r²SCAN+D4 run on C6H6In2F2O4 (#2) finished: formation energy from the elements = -0.75 eV atom⁻¹
optPBE-vdW run on NiSb2Se6 (#12) (remark: doubtful: it includes the strain energy of another functional's geometry) finished: formation energy from the elements = -0.08 eV atom⁻¹
DFT (PBEsol) run on CaIrO3-type ZnGeO3 finished: formation energy from the elements = -1.50 eV atom⁻¹
DFT (PBEsol) run on AgFeSnSe4 (#74) finished: cell length a = 7.347 angstrom, lattice parameter b = 7.722 angstrom, unit cell dimension c = 10.85 angstrom, ρ_calc = 6.458 g/cm^3, average nearest-neighbor distance ⟨dNN⟩ = 2.463 angstrom, distance from silver to the closest atom in its first coordination shell = 2.570 angstrom